We ran r²SCAN on CrCuTe4 (P2/m, #10) (-3% biaxial strain in the (100) plane) and found that its largest Cu–ligand distance in the first coordination shell is 2.537 Å and its strain perpendicular to the (100) plane is 1.945 %.
When AsPS6Sn2 (R3, #146) is calculated with HSE, the calculated electronic band gap is 1.9 eV.